First-principles data

Formula	Case	Functional	Remark	Result
a-InZnO (In:Zn = 1:2)	Zn atom (bonded to 4 O; 2.45 Å from the defect) at interstitial H (charge -1; as a hydroxyl; nearest metals Zn at 2.5 Å, Zn at 2.6 Å, Zn at 2.6 Å, In at 2.7 Å and In at 2.7 Å)	HSE06 on r2SCAN geometries	such values missed their lab check; a learned potential made the glass; it may ionize in a larger cell; metals trap two of the electrons, and in HSE06 such forms are almost never as stable as charge +1; includes a lasting rearrangement of the glass	C_Q(⁶⁷Zn) 20.1 MHz
amorphous In-Zn oxide (In:Zn = 1:3)	Zn atom (bonded to 4 O; 2.50 Å from the defect) at an O vacancy (charge +2; the missing O was bonded to 2 In and 2 Zn; nearest metals Zn at 2.1 Å, Zn at 2.5 Å, In at 2.5 Å, Zn at 2.9 Å and In at 2.9 Å)	LAK on r2SCAN geometries	such values missed their lab check; a learned potential made the glass; includes a lasting rearrangement of the glass	C_Q(⁶⁷Zn) 38.8 MHz
a-GaZnO (Ga:Zn = 2:1)	Zn atom (bonded to 3 O; to 4 O without the defect; 2.70 Å from the defect) at an O vacancy (charge +2; the missing O was bonded to 2 Ga and 2 Zn; nearest metals Ga at 2.2 Å, Zn at 2.4 Å, Ga at 2.4 Å, Zn at 2.7 Å and Zn at 2.8 Å)	HSE06 on r2SCAN geometries	such values missed their lab check; a learned potential made the glass	C_Q(⁶⁷Zn) 55.1 MHz
amorphous In-Ga-Zn-O (In:Ga:Zn = 2:1:3)	Zn atom (bonded to 4 O; 3.85 Å from the defect) at an O vacancy holding two H (charge +2; as one H on metal and a hydroxyl; the missing O was bonded to 1 Ga and 3 Zn; nearest metals Zn at 1.9 Å, Zn at 2.0 Å, Zn at 2.3 Å, Ga at 3.1 Å and Zn at 3.4 Å)	r2SCAN	such values missed their lab check; a learned potential made the glass	C_Q(⁶⁷Zn) 30.9 MHz; η_Q 0.31
a-InZnO (In:Zn = 5:1)	Zn atom (bonded to 4 O at 1.91 to 2.01 Å), quenched structure 6, no defects	LAK on r2SCAN geometries	such values missed their lab check; a learned potential made the glass	C_Q(⁶⁷Zn) 19.0 MHz
a-InZnO (In:Zn = 1:5)	Zn atom (bonded to 4 O; 3.60 Å from the defect) at an O vacancy (charge 0; the missing O was bonded to 1 In and 3 Zn; nearest metals Zn at 1.6 Å, Zn at 2.1 Å, Zn at 2.3 Å, In at 2.6 Å and Zn at 3.3 Å)	HSE06 on r2SCAN geometries	such values missed their lab check; a learned potential made the glass	C_Q(⁶⁷Zn) 18.4 MHz
amorphous In-Ga-Zn oxide (In:Ga:Zn = 5:1:6)	Zn atom (bonded to 5 O; to 4 O without the defect; 2.42 Å from the defect) at interstitial H (charge -1; as a hydroxyl; nearest metals Zn at 2.4 Å, Zn at 2.4 Å, Zn at 2.4 Å, Ga at 2.6 Å and In at 2.7 Å)	LAK on r2SCAN geometries	such values missed their lab check; a learned potential made the glass; it may ionize in a larger cell; metals trap two of the electrons, and in HSE06 such forms are almost never as stable as charge +1; includes a lasting rearrangement of the glass	C_Q(⁶⁷Zn) 13.4 MHz
amorphous Ga-Zn oxide (Ga:Zn = 1:5)	Zn atom (bonded to 4 O; 2.58 Å from the defect) at an O vacancy holding two H (charge +2; as one H on metal and a hydroxyl; the missing O was bonded to 1 Ga and 3 Zn; nearest metals Ga at 1.8 Å, Zn at 1.9 Å, Zn at 2.5 Å, Ga at 3.2 Å and Zn at 3.2 Å)	r2SCAN	such values missed their lab check; a learned potential made the glass	C_Q(⁶⁷Zn) 17.0 MHz; η_Q 0.68
amorphous In-Ga-Zn-O (In:Ga:Zn = 1:3:6)	Zn atom (bonded to 4 O; 2.96 Å from the defect) at interstitial H (charge -1; as a hydroxyl; nearest metals Ga at 2.3 Å, Zn at 2.3 Å, Zn at 2.6 Å, Zn at 2.7 Å and Zn at 2.8 Å)	LAK on r2SCAN geometries	such values missed their lab check; a learned potential made the glass; metals trap two of the electrons, and in HSE06 such forms are almost never as stable as charge +1; the sign means little, as η is near 1	C_Q(⁶⁷Zn) -14.9 MHz
amorphous In-Ga-Zn-O (In:Ga:Zn = 1:2:1)	Zn atom (bonded to 4 O; 3.29 Å from the defect) at interstitial H (charge +1; as a hydroxyl; nearest metals Ga at 2.5 Å, In at 2.7 Å, In at 3.0 Å, Zn at 3.0 Å and Ga at 3.1 Å)	r2SCAN	such values missed their lab check; a learned potential made the glass	C_Q(⁶⁷Zn) 28.7 MHz; η_Q 0.18
amorphous Ga-Zn oxide (Ga:Zn = 1:2)	Zn atom (bonded to 5 O; 3.94 Å from the defect) at an O vacancy (charge 0; the missing O was bonded to 1 Ga and 3 Zn; nearest metals Ga at 1.4 Å, Zn at 1.6 Å, Zn at 2.2 Å, Zn at 2.3 Å and Zn at 3.2 Å)	r2SCAN	such values missed their lab check; a learned potential made the glass	C_Q(⁶⁷Zn) 26.0 MHz; η_Q 0.38
amorphous InGaZnO4 of low density (5.24 g/cm³)	Zn atom (bonded to 4 O; 3.95 Å from the defect) at interstitial H (charge +1; as a hydroxyl; nearest metals Zn at 2.5 Å, Zn at 2.6 Å, Ga at 3.3 Å, Zn at 3.4 Å and In at 3.4 Å)	LAK on r2SCAN geometries	such values missed their lab check; a learned potential made the glass; includes a lasting rearrangement of the glass	C_Q(⁶⁷Zn) -22.4 MHz
amorphous In-Ga-Zn-O (In:Ga:Zn = 1:1:4)	Zn atom (bonded to 5 O at 2.01 to 2.15 Å), quenched structure 5, no defects	LAK on r2SCAN geometries	such values missed their lab check; a learned potential made the glass	C_Q(⁶⁷Zn) 19.0 MHz
amorphous Ga-Zn oxide (Ga:Zn = 1:1)	Zn atom (bonded to 5 O; 3.94 Å from the defect) at an O vacancy (charge 0; the missing O was bonded to 2 Ga and 1 Zn; nearest metals Ga at 1.5 Å, Ga at 1.6 Å, Zn at 2.3 Å, Zn at 3.3 Å and Ga at 3.6 Å)	LAK on r2SCAN geometries	such values missed their lab check; a learned potential made the glass	C_Q(⁶⁷Zn) -9.9 MHz